Simulation summary

DFT (PBEsol) predicts that Mo_Nb (3-fold site) in N3 Nb1 Ta2 (P3) (1 in every 6 substituted) has a substitution energy of 1.61 eV.
PBE+D3(BJ) predicts that a sheet of Mo1 Se1 Te1 (P63mc) (number of layers: 4) (remark: doubtful) has a work function of 3.38 eV.